DFT results

DFT-HSE06 predicts that O5 Se1 Te1 (P-1, No. 2) has a theoretical direct gap Eg^dir of 3.57 eV.